DFT results

crystal & system & method & remark & result \\
\hline
HfO$_{2}$/Si(001) interface & O atom (bonded to 1 B at 1.36 Å and 1 Si at 1.70 Å with an angle of 135°; bonded to the added B; 0.2 Å into the Si from the interface) at a Si dangling bond (backed by two Si and one O) with B in place of the Si (charge 0; 0.9 Å into the Si from the interface) in a stack & r²SCAN ΔSCF on HSE06 geometries & atoms' shifts narrowly missed their lab check; one small model of the interface; includes this model's interface dipole & core-level O 1s binding-energy shift (relative to the mean line inside the amorphous HfO2 without the defect) 1.40 eV \\
a-GaZnO (Ga:Zn = 5:1) & O atom (of a hydroxyl; neighbours Ga at 1.93 Å (which has 5 O), Ga at 2.11 Å (4 O); H at 0.968 Å; 0.97 Å from the defect) at interstitial H (charge -1; as a hydroxyl; nearest metals Ga at 2.4 Å, Ga at 2.6 Å, Zn at 2.7 Å, Ga at 3.0 Å and Ga at 3.2 Å) & LAK ΔSCF on r²SCAN geometries & a learned potential made the glass; metals trap two of the electrons; includes a lasting rearrangement of the glass; without the cell's charged background, about 0.2 eV higher per unit of positive charge & core-level O 1s binding-energy shift (relative to its element's mean in the defect-free film) 0.72 eV \\
a-InGaO (In:Ga = 2:1) & O atom (neighbours Ga at 1.85 Å (which has 4 O), In at 2.24 Å (5 O), In at 2.34 Å (5 O), In at 2.54 Å (6 O); 2.3 Å from the defect) at an O vacancy holding one H (charge +1; as H on metal; the missing O was bonded to 2 In and 2 Ga; nearest metals Ga at 1.8 Å, In at 2.2 Å, Ga at 2.3 Å, In at 2.4 Å and Ga at 3.4 Å) & LAK ΔSCF on r²SCAN geometries & not checked against measurements; a learned potential made the glass; the structure isn't a minimum in HSE06; without the cell's charged background, about 0.2 eV higher per unit of positive charge & core-level O 1s binding-energy shift (relative to its element's mean in the defect-free film) 0.24 eV \\
a-InGaO (In:Ga = 1:5) & O atom (of a hydroxyl; neighbours Ga at 1.91 Å (which has 6 O), Ga at 2.13 Å (4 O), Ga at 2.18 Å (5 O); H at 0.978 Å; 0.98 Å from the defect) at interstitial H (charge -1; as a hydroxyl; nearest metals Ga at 2.2 Å, Ga at 2.3 Å, Ga at 2.3 Å, Ga at 2.6 Å and Ga at 2.7 Å) & r²SCAN ΔSCF & a learned potential made the glass; metals trap two of the electrons, and in HSE06 such forms are almost never as stable as charge +1; includes a lasting rearrangement of the glass; without the cell's charged background, about 0.2 eV higher per unit of positive charge & core-level O 1s binding-energy shift (relative to its element's mean in the defect-free film) 0.34 eV \\
metal-insulator-metal stack (amorphous SiO$_{2}$, Ru(0001) electrodes, O excess of 1.1 atoms/nm²) & O atom (bonded to 1 Nb at 1.98 Å and 3 Ru at 2.14 to 2.20 Å; bonded to the added Nb; 1.5 Å outside the electrode's outer plane) at Nb on Si's site (2.5 Å into the amorphous SiO2 from the electrode's outer plane) in a stack & PBEsol ΔSCF on r²SCAN geometries & atoms' shifts narrowly missed their lab check; one small model of the interface; the shift's zero is unsure by a few tenths of an eV & core-level O 1s binding-energy shift (relative to the mean line 3 to 5.5 Å from the metal in the amorphous SiO2 without the defect) -1.50 eV; initial-state part of the O 1s shift (relative to the mean line 3 to 5.5 Å from the metal in the amorphous SiO2 without the defect) 1.12 eV; final-state (screening) part of the O 1s shift (relative to the mean line 3 to 5.5 Å from the metal in the amorphous SiO2 without the defect) -2.62 eV \\
monoclinic HfO$_{2}$(010) between molybdenum(110) electrodes & O atom (bonded to 1 Al at 1.93 Å, 2 Hf at 2.10 to 2.16 Å and 1 Mo at 2.33 Å; bonded to the added Al; 1.6 Å into the monoclinic HfO2(010) from the electrode's outer plane) at Al on Mo's site (in the electrode's outer plane) in a stack & LAK ΔSCF on r²SCAN geometries & atoms' shifts narrowly missed their lab check; one small model of the interface & core-level O 1s binding-energy shift (relative to the same atom without the defect) 0.24 eV \\
amorphous In-Ga-Zn oxide (In:Ga:Zn = 2:1:3) & O atom (neighbours Zn at 1.98 Å (which has 4 O), In at 2.08 Å (5 O), Zn at 2.28 Å (5 O), In at 2.30 Å (5 O); 2.66 Å from the defect) at interstitial H (charge -1; as H on metal; nearest metals Zn at 1.6 Å, In at 1.9 Å, In at 3.1 Å, In at 3.3 Å and Zn at 3.5 Å) & r²SCAN ΔSCF & not checked against measurements; a learned potential made the glass; usually not the lowest form at this charge; without the cell's charged background, about 0.2 eV higher per unit of positive charge & core-level O 1s binding-energy shift (relative to its element's mean in the defect-free film) -0.56 eV \\
hydroxylated wurtzite ZnO(0001) (5.6 bridging OH/nm²) & O atom (bonded to C, and to Zn of the surface; O-C 1.30 Å, O-surface Zn 2.07 Å) of intact adsorbed Mo(CO)6, 0.92 nm⁻² coverage & r²SCAN ΔSCF on r²SCAN+rVV10 geometries & not checked against measurements; the slab has an unscreened polarization field; a bond of the surface opens & core-level O 1s binding-energy shift (relative to O bonded to C in gaseous hexacarbonylmolybdenum) -5.81 eV; initial-state part of the O 1s shift (relative to O bonded to C in gaseous hexacarbonylmolybdenum) -4.43 eV; final-state (screening) part of the O 1s shift (relative to O bonded to C in gaseous hexacarbonylmolybdenum) -1.38 eV \\
bare Cu(110) & O atom (in ClMoO2; bonded to Mo, and to Cu of the surface) of the adsorbed product of the step MoO2Cl2 → MoO2Cl* + Cl*, coverage 0.93 per nm² & PBEsol ΔSCF on r²SCAN+rVV10 geometries & not checked against measurements; not fully relaxed in its magnetic state; the product may have lower forms & core-level O 1s binding-energy shift (relative to O bonded to Mo in gaseous MoO2Cl2, after adding the adsorbate-free surface's work function) -3.49 eV \\
a-InGaZnO (In:Ga:Zn = 1:1:2) & O atom (neighbours Zn at 1.96 Å (which has 4 O), Zn at 1.99 Å (3 O), Zn at 2.05 Å (4 O), In at 2.08 Å (6 O); 2.52 Å from the defect) at an O vacancy with one H 2.1 Å away (charge -1; as H on metal; the missing O was bonded to 2 Ga and 1 Zn; the metals nearest to the vacant site are Ga at 1.4 Å, Ga at 1.4 Å, Zn at 2.1 Å, In at 3.1 Å and Zn at 3.1 Å) & r²SCAN ΔSCF & not checked against measurements; a learned potential made the glass; metals trap two of the electrons, and in HSE06 such forms are almost never as stable as charge +1; without the cell's charged background, about 0.2 eV higher per unit of positive charge & core-level O 1s binding-energy shift (relative to its element's mean in the defect-free film) -0.98 eV \\
a-InGaZnO (In:Ga:Zn = 2:3:1) & O atom (of those within 4 Å) whose 1s level changes most at an O vacancy (charge +2) & LAK ΔSCF on r²SCAN geometries & not checked against measurements; a learned potential made the glass; without the cell's charged background, about 0.2 eV higher per unit of positive charge; some sites include a lasting rearrangement of the glass & core-level O 1s binding-energy shift (relative to its element's mean in the defect-free film, mean over 36 sites) 0.41 eV; core-level O 1s binding-energy shift (relative to its element's mean in the defect-free film, lowest of 36 sites) -0.71 eV; core-level O 1s binding-energy shift (relative to its element's mean in the defect-free film, highest of 36 sites) 1.38 eV; core-level O 1s binding-energy shift (relative to its element's mean in the defect-free film, mean over the 8 sites where it's bonded to 2 In and 1 Ga) 0.03 eV; core-level O 1s binding-energy shift (relative to its element's mean in the defect-free film, mean over the 5 sites where it's bonded to 2 In, 1 Ga and 1 Zn) 0.41 eV; core-level O 1s binding-energy shift (relative to its element's mean in the defect-free film, mean over the 7 sites where it's bonded to 1 In and 2 Ga) 0.73 eV \\
a-InZnO (In:Zn = 5:1) & O atom (of a hydroxyl; neighbours In at 2.12 Å (which has 6 O), In at 2.24 Å (4 O), In at 2.50 Å (6 O); H at 1.003 Å; 1.0 Å from the defect) at interstitial H (charge -1; as a hydroxyl; nearest metals Zn at 2.4 Å, In at 2.6 Å, In at 2.9 Å, In at 3.0 Å and In at 3.0 Å) & LAK ΔSCF on r²SCAN geometries & a learned potential made the glass; the structure isn't a minimum in HSE06; it may ionize in a larger cell; metals trap two of the electrons, and in HSE06 such forms are almost never as stable as charge +1; includes a lasting rearrangement of the glass; without the cell's charged background, about 0.2 eV higher per unit of positive charge & core-level O 1s binding-energy shift (relative to its element's mean in the defect-free film) 1.02 eV \\
amorphous InGaZnO4 of low density (4.75 g/cm³) & O atom (neighbours Ga at 1.88 Å (which has 4 O), In at 2.10 Å (5 O), In at 2.14 Å (5 O); 3.61 Å from the defect) at an O vacancy holding one H (charge -1; as H on metal; the missing O was bonded to 2 In, 1 Ga and 1 Zn; nearest metals In at 1.7 Å, Ga at 2.0 Å, In at 2.4 Å, Zn at 2.7 Å and Zn at 3.4 Å) & r²SCAN ΔSCF & not checked against measurements; a learned potential made the glass; it may ionize in a larger cell; metals trap two of the electrons, and in HSE06 such forms are almost never as stable as charge +1; without the cell's charged background, about 0.2 eV higher per unit of positive charge & core-level O 1s binding-energy shift (relative to its element's mean in the defect-free film) -0.35 eV \\
amorphous HfO2 on amorphous InGaZn4O7 & O atom (bonded to 1 Ga at 1.96 Å and 3 Zn at 1.98 to 2.15 Å; 2.4 Å from the defect's centre; 4.3 Å into the amorphous InGaZn4O7 from the interface) at an O vacancy (charge 0; 2.0 Å into the amorphous InGaZn4O7 from the interface) in a stack & r²SCAN ΔSCF on HSE06 geometries & atoms' shifts narrowly missed their lab check; one small model of the interface; includes a wider rearrangement of the stack; atoms move off their sites & core-level O 1s binding-energy shift (relative to the mean line inside the amorphous InGaZn4O7 without the defect) 0.54 eV \\
amorphous Al$_{2}$O$_{3}$ on the (001) surface of bixbyite In$_{2}$O$_{3}$ & O atom (bonded to 2 Al at 1.83 to 1.85 Å and 2 In at 2.26 to 2.34 Å; 4.0 Å from the defect's centre; at the interface) at an O vacancy with 2 N in place of 2 O beside it (charge +4; 0.9 Å into the amorphous Al2O3 from the interface) in a stack & HSE06 ΔSCF & atoms' shifts narrowly missed their lab check; one small model of the interface; includes a wider rearrangement of the stack; atoms move off their sites & core-level O 1s binding-energy shift (relative to the same atom without the defect) 1.73 eV \\
amorphous In-Zn oxide (In:Zn = 1:5) & O atom (of those within 4 Å) whose 1s level changes most at an O vacancy holding two H (charge 0) & HSE06 ΔSCF on r²SCAN geometries & not checked against measurements; a learned potential made the glass & core-level O 1s binding-energy shift (relative to its element's mean in the defect-free film, mean over 6 sites) -0.39 eV; core-level O 1s binding-energy shift (relative to its element's mean in the defect-free film, lowest of 6 sites) -0.84 eV; core-level O 1s binding-energy shift (relative to its element's mean in the defect-free film, highest of 6 sites) 0.18 eV; scatter (1σ) of the core-level O 1s binding-energy shift (over 6 sites) 0.36 eV \\